| compound | space group | system | functional | density of states within about 0.2 eV of the Fermi level [states/eV per atom] |
|---|---|---|---|---|
| HfCo6Si6 (10-11) surface | P6/mmm | thickness t = 7.3 Å | r²SCAN | 0.648 |
| Sn5Te6 (110) surface | C2/m | thickness t = 12.4 Å | WC | 0.510 |